rhombohedral BFO, (0001) in-plane biaxial strain of -3%, no out-of-plane cell relaxation
functional: DFT-PBEsol
largest atomic spin magnetic moment: 3.401 μB
E_strained − E_unstrained: 26.54 meV per atom
mean biaxial stress (tension positive): -12.54 GPa
experiment: unstrained BiFeO3 (perovskite, R3c): ordered moment 3.7 μB (for Fe, neutron diffraction)